Computed values

At the r²SCAN level, a vacant O site adjacent to a F atom occupying an O lattice site (Va_O–F_O) in N2 O1 Si2 (Cmc2_1, #36) (defect charge of -1) shows a Bader charge of one N atom 4.4 Å from the defect center of -2.30 e, a Bader charge of one N atom 4.5 Å from the defect center of -2.30 e and a Bader charge of one O atom 4.7 Å from the defect center of -1.63 e.
According to rev-vdW-DF2, the reaction TiCl4* + Si* → TiCl3* + SiCl* on Si-terminated TiSi(210) (axes b < c < a) (remark: this method missed its lab check; a lower minimum lies just before the saddle) has an activation energy E_a (reference: reactants adsorbed separately) of 0.86 eV.
According to PBEsol on r2SCAN+rVV10 geometries, a rutile cell of 16 TiO2 formula units with 2 Ti replaced with Al and 1 O atom removed (lowest arrangement found, (001) film at -2% biaxial strain, space group Fmm2, the ideal rutile cell's axes a ≤ b) (remark: not checked against measurements; the rutile cell can't hold a distortion that may lower it) has an avg. Al Born effective charge (BEC, aa component) of 3.92 e, a ⟨Z*_bb⟩ of Al of 3.92 e, a Born effective charge along c averaged over all Al ions of 3.45 e, an avg. Ti Born effective charge (BEC, aa component) of 5.66 e, a ⟨Z*_bb⟩ of Ti of 5.66 e and a Born effective charge along c averaged over all Ti ions of 7.07 e.
According to ωB97M-V//ωB97X-D3(BJ), gaseous Fe(CO)2 (name: dicarbonyliron) (remark: a ground state's spin is unsure; spin-contaminated) has an E(anion, optimized) − E(anion, neutral geometry) of -0.11 eV.
At the r2SCAN+rVV10 level, the reaction O-SiMe3* + SiH2(NEt2)2 → O-SiH2(NEt2)* + SiMe3(NEt2) (inhibitor's displacement; following O-H* + SiMe3(NMe2) → O-SiMe3* + HNMe2; the grafted Si is bonded to one O of the surface) on α-cristobalite SiO2(101) surface with a single-silanol density of 4.9 nm⁻² (periodic surface cell, 1.63 nm²) shows a ZPE(TS) − ZPE(adsorbed state) of -0.03 eV, a ZPE correction to the transition state energy, referenced to the separated reactants of -0.02 eV, a ZPE(adsorbed state before reaction) − ZPE(separated reactants) of 0.01 eV and a change in the reaction energy on including ZPE, for separated reactants going to separated products of 0.00 eV.
At the LC-ωPBE-D3(BJ)/SMD//B3LYP-D4 level, the aqueous cleavage of the Si-N bond of Si(NH2)3-NHSi(CH3)3 (a cluster model of SiCN) by HF (3 further explicit waters, etchant at 1 mol/L, associative path) (remark: this method missed its lab check) shows a free energy of the pre-reaction complex with respect to the isolated reactants at 25 °C of -14.5 kJ mol⁻¹, a relative Gibbs energy of TS1 (Si-F formation, 25 °C, separated reactants taken as zero) of 5.8 kJ mol⁻¹, a free energy of intermediate 1 (adduct) at 25 °C with respect to the separated reactants of -48.5 kJ mol⁻¹, a free energy of intermediate 2 (an adduct) with respect to the isolated reactants at 25 °C of -17.0 kJ mol⁻¹, a relative Gibbs energy of the third transition state (hydrogen transfer, 25 °C, separated reactants = 0) of 1.2 kJ mol⁻¹ and a G(INT3, adduct) − G(separated reactants) at 25 °C of -21.1 kJ mol⁻¹.
According to r2SCAN+rVV10, wurtzite Zn0.67Mg0.33O doped with Ga (12.5% of cation sites), charge-compensated by cation vacancies (6.25% of cation sites) (zero stress, one Zn23Mg16Ga6O48 special quasirandom structure (SQS), single-domain) has a clamped-ion piezoelectric constant e33 of -0.36 C/m2, an e33 (internal-strain contribution) of 2.18 C/m2 and an elastic constant C33 without internal-strain relaxation of 282 GPa.
According to HSE06-D3(BJ)//r2SCAN+rVV10, bis(ethylcyclopentadienyl)ruthenium adsorbed on a full inhibitor layer of (dimethylamino)trimethylsilane (bound by SiMe3(NMe2) + H* → SiC3H9* + C2H7N; 2.7 per nm²) on a-Al2O3 (7.2 OH/nm²) (simulation cell cross-section 1.11 nm²) (remark: not checked against measurements; one patch of a glass that a learned potential made; the slab has a lower form) has a non-dissociative adsorption energy (negative if bound) of -0.85 eV.
At the PBEsol on HSE06 geometries level, the Zn interstitial (Zn_i) in Si (charge +1, spin 1/2, about Td symmetry, nucleus: Si with 4 Si at 2.35 to 2.36 Å, 4.54 Å from the atom with the most spin, mean of 12 alike) (remark: probably depends on the cell's size; the isotropic part lacks core polarization) shows a ²⁹Si isotropic hyperfine coupling constant of -1.96 MHz and an axial component b of the ²⁹Si hyperfine tensor (A∥ = a + 2b) of -0.84 MHz.
According to unimolecular rate theory on r2SCAN-D4//PBE0-D3(BJ), gaseous MoOF3 (10 Pa in 100 Pa N2) (remark: the same calculation in ωB97M-V missed its lab check on main-group rates) has a decadic logarithm of the maximum total rate coefficient for single-step unimolecular decomposition in s⁻¹ at 100 °C of -49.4, a decadic logarithm of the maximum total rate coefficient for single-step unimolecular decomposition in s⁻¹ at 200 °C of -35.5, a decadic logarithm of the maximum total rate coefficient for single-step unimolecular decomposition in s⁻¹ at 300 °C of -26.6 and a decadic logarithm of the maximum total rate coefficient for single-step unimolecular decomposition in s⁻¹ at 400 °C of -20.4.
At the scalar-relativistic r2SCAN level, a pair of neutral Sc and Zr atoms in vacuum (unrestricted formalism, lowest electronic state obtained) (remark: spin-contaminated, so the true ground state's may differ) shows a number of unpaired electrons (n_α − n_β) at r = 2.2 Å of 3.
At the transition-state theory with Eckart tunneling on ωB97M-V//ωB97X-D3(BJ) level, the gas-phase abstraction ZrF4 + SiH3 → ZrF3 + SiH3F (remark: not checked against measurements) shows a log10 of the per-collision reaction probability at 100 °C in the high-pressure limit of -8.6, a log10 of the per-collision reaction probability at 200 °C in the high-pressure limit of -7.5, a log10 of the per-collision reaction probability at 300 °C in the high-pressure limit of -6.8 and a log10 of the per-collision reaction probability at 400 °C in the high-pressure limit of -6.3.
According to r2SCAN-D4/SMD//B3LYP-D4, the aqueous cleavage of the Si-Si bond of SiH2(OH)-Si(GeH3)3 (a cluster model of SiGe) by HF (3 further explicit waters, etchant at 1 mol/L, associative path) (remark: this method missed its lab check; the change with temperature is unreliable) has a log10 of the Eyring rate constant per bond (s⁻¹) at 80 °C and 1 M etchant of 1.7.
At the r2SCAN with HSE06 band edges level, the Co interstitial (Co_i) in anatase TiO2 (I4_1/amd, #141) (remark: a lower state may be missing) shows an E_ZPL (hole capture, initial charge +2) of 2.11 eV, a Franck-Condon shift d_FC for capture of a hole by a center of charge +2 of 1.14 eV, an average phonon energy for hole capture in charge state +2 of 60 meV, a lower bound on the HR factor for hole capture at charge +2 of 19.0, a classical activation energy for non-radiative capture of a hole by the defect with charge +2 of 0.21 eV and a 300 K emission peak width (FWHM) for capture of a VBM hole by the +2 charge state of 0.68 eV.
At the HSE level, a Si atom occupying a Ga lattice site adjacent to a Li atom occupying a Zn lattice site (Si_Ga–Li_Zn) in Ga1 In1 O4 Zn1 (P2/m, #10) (ordered-cation model, ground-state structure for each q) (remark: not checked against measurements) shows a charge-state transition level (1+/0) referenced to the VBM of 0.44 eV, a ∂(ε(+1/0) − E_VBM)/∂P of -23 meV/GPa and a rate of change with pressure of E_C − E_T for the (+1/0) level of 46 meV/GPa.
At the LAK on r2SCAN geometries level, a Zn atom (neighbours O at 1.93, 1.98, 1.99 and 2.04 Å; nearest metal Zn at 3.17 Å; 2.86 Å from the defect) at interstitial H (charge 0; as H on metal; nearest metals Zn at 1.7 Å, Zn at 2.4 Å, Ga at 2.6 Å, Zn at 2.9 Å and Ga at 3.0 Å) in Ga-Zn-O in the amorphous phase (Ga:Zn at. ratio 1:1) (remark: a learned potential made the glass; the isotropic part lacks core polarization; this form is never the stable one in HSE06) shows a ⁶⁷Zn isotropic hyperfine parameter A_iso of -4.8 MHz, a ⁶⁷Zn hyperfine principal value (smallest in magnitude) of -4.6 MHz, a ⁶⁷Zn hyperfine coupling A_yy (intermediate-magnitude principal value) of -4.9 MHz and a principal ⁶⁷Zn HFCC (largest in magnitude) of -5.0 MHz.
According to r2SCAN-D4//ωB97X-D3(BJ), the gas-phase dissociative ionization e⁻ + LuH → Lu + H⁺ + 2 e⁻ (remark: not checked against measurements; includes a large, rough spin-orbit shift; an atom's spin-orbit lowering may be too small) has a 0 K thermochemical limit for the reaction of 16.52 eV.
At the r2SCAN+rVV10 level, the reaction RuO4 → RuO4* (in which the surface's Si-N bond parts) on non-crystalline Si3N4 with 4.3 surface NH2 and 4.3 surface NH per square nanometer (simulation cell cross-section 1.16 nm²) (remark: not checked against measurements; its edge-sharing tetrahedra may be unusually reactive; its electronic state is in doubt; one patch of a glass that a learned potential made; the slab has a lower form) shows a reaction energy with the products still adsorbed and the surface annealed, referenced to the separated reactants of -1.44 eV.
At the r2SCAN+rVV10 level, anatase TiO2 with 3 Te for Ti in 8 formula units (one quasi-random cell, stress-free) (remark: this method missed its lab check; the anatase cell is partly reconstructed; these methods wrongly put other TiO2 phases below rutile) shows an energy with the rutile phase taken as zero of -37.8 meV per formula unit.
At the transition-state theory on r2SCAN+rVV10 level, the reaction HfCp(NMe2)3 → C11H22HfN3* + H* (by C-H scission; HfCp(NMe2)3 = (cyclopentadienyl)tris(dimethylamido)hafnium) at a full inhibitor layer of benzaldehyde (bound by benzaldehyde → C7H5O* + ½ H2; 2.0 per nm²) on W (110), bare (A = 1.48 nm², P = 10 Pa) (remark: not checked against measurements; a product has no bond to the surface, and might desorb; an unconfirmed saddle; assumes that the H is carried off; with estimated vibrations) shows a log10(net TOF / s⁻¹) at 150 °C, without competing reactions of -4.8, a log10(net TOF / s⁻¹) at 250 °C, without competing reactions of -5.3 and a log10(net TOF / s⁻¹) at 350 °C, without competing reactions of -5.5.
According to r2SCAN+rVV10, La- and F-doped o-HfO2 (Pca2₁), La on 6.25% of cation sites and F on 3.12% of anion sites (cell and ions relaxed to zero stress, single Hf30La2O62F2 SQS cell) has an effective CN of F of 2.8 and a mean interatomic distance from F to its bonded neighbors of 2.198 angstrom.
According to ωB97M-V/SMD//B3LYP-D4, CH3C(O)OOH + GeHF2(SiH3) → CH3COOH + GeHF2(OSiH3) (in water) (pure water as a continuum only, non-dissociated solutes at 1 mol/L) (remark: checked against only a few measurements) has a Δ_rG(25 °C) of -444.5 kJ mol⁻¹ and an electronic reaction energy of -452.0 kJ mol⁻¹.
According to G0W0 from r2SCAN + r2SCAN+rVV10 relaxation energies, a Ru atom occupying a Ge lattice site (Ru_Ge) in α-GeSe (remark: less sure for a partly filled d or f shell; a charge may not be stable; not converged with the cell's size; not checked against measurements) has a charge-state transition level (0/1−) referenced to the VBM of 1.08 eV and a charge-state transition level (1−/2−) referenced to the VBM of 1.14 eV.
According to ωB97X-D3(BJ), the transition state of the gas-phase silylation Rh(EtCp)(chd) + SiH4 → Rh(SiH3)(chd) + EtCpH (singlet path, step 2 of 2; EtCpH: 1-ethylcyclopentadiene, chd: 1,3-cyclohexadiene) has a d(H–C) for the bond formed by the reaction of 1.43 angstrom and a MBO(H–C) for the bond formed during the reaction of 0.55.